Computed values

NiPd2Si3 [#62] by r2SCAN → cell volume per atom 13.8 Å^3/atom
BaPb7Zr7TcO24 [#146] by r2SCAN → cell volume per atom 14.3 Å^3/atom